Computed values

an optimally tuned hybrid (PBE-based, with a spin-orbit correction) gives triclinic CaGe<sub>2</sub>O<sub>5</sub> a calculated difference between the minimum direct gap and the fundamental gap with the optimally tuned hybrid functional of 0.03 eV.
an optimally tuned hybrid (PBE-based, with a spin-orbit correction) gives RbYO2 in R-3m a calculated difference between the minimum direct gap and the fundamental gap with the optimally tuned hybrid functional of 0.19 eV.
an optimally tuned hybrid (PBE-based, with a spin-orbit correction) gives wurtsalt ZnZrN<sub>2</sub> a calculated difference between the minimum direct gap and the fundamental gap with the optimally tuned hybrid functional of 0.69 eV.
an optimally tuned hybrid (PBE-based, with a spin-orbit correction) gives Cs<sub>2</sub>CaF<sub>4</sub> in I4/mmm a calculated difference between the minimum direct gap and the fundamental gap with the optimally tuned hybrid functional of 0.13 eV.
an optimally tuned hybrid (PBE-based, with a spin-orbit correction) gives Sr2ZnMoO6 in I4/m a calculated difference between the minimum direct gap and the fundamental gap with the optimally tuned hybrid functional of 0.20 eV.
an optimally tuned hybrid (PBE-based, with a spin-orbit correction) predicts that Y4O4S3 in Amm2 has a calculated difference between the minimum direct gap and the fundamental gap with the optimally tuned hybrid functional of 0.00 eV.
an optimally tuned hybrid (PBE-based, with a spin-orbit correction) predicts that KAlTe<sub>2</sub> in I4/mcm has a calculated difference between the minimum direct gap and the fundamental gap with the optimally tuned hybrid functional of 0.28 eV.
an optimally tuned hybrid (PBE-based, with a spin-orbit correction) predicts that gallium(III) telluride in Cc has a calculated difference between the minimum direct gap and the fundamental gap with the optimally tuned hybrid functional of 0.17 eV.
an optimally tuned hybrid (PBE-based, with a spin-orbit correction) gives yttrium orthovanadate in Cmcm a calculated difference between the minimum direct gap and the fundamental gap with the optimally tuned hybrid functional of 0.01 eV.
an optimally tuned hybrid (PBE-based) gives tetragonal KN3 in I4/mcm a calculated difference between the minimum direct gap and the fundamental gap with the optimally tuned hybrid functional of 0.00 eV, an optimally tuned short-range exact-exchange fraction of 42.7 % and a spread of the Wannier function used for tuning of 2.40 Å².
an optimally tuned hybrid (PBE-based, with a spin-orbit correction) gives CdSnO3 in Pnma a calculated difference between the minimum direct gap and the fundamental gap with the optimally tuned hybrid functional of 0.00 eV.
an optimally tuned hybrid (PBE-based, with a spin-orbit correction) gives Al<sub>5</sub>Sb<sub>3</sub>Te<sub>3</sub> in Pmm2 a calculated difference between the minimum direct gap and the fundamental gap with the optimally tuned hybrid functional of 0.09 eV.
an optimally tuned hybrid (PBE-based, with a spin-orbit correction) gives Li<sub>2</sub>ZrTeO<sub>6</sub> in R3 a calculated difference between the minimum direct gap and the fundamental gap with the optimally tuned hybrid functional of 0.35 eV.
an optimally tuned hybrid (PBE-based, with a spin-orbit correction) predicts that Ag2HgSiS4 in I-42m has a calculated difference between the minimum direct gap and the fundamental gap with the optimally tuned hybrid functional of 0.15 eV.
an optimally tuned hybrid (PBE-based, with a spin-orbit correction) predicts that CuZn<sub>2</sub>AlS<sub>4</sub> in I-42m has a calculated difference between the minimum direct gap and the fundamental gap with the optimally tuned hybrid functional of 0.00 eV.
an optimally tuned hybrid (PBE-based, with a spin-orbit correction) predicts that Nb2Sb4O15 in P21 has a calculated difference between the minimum direct gap and the fundamental gap with the optimally tuned hybrid functional of 0.00 eV.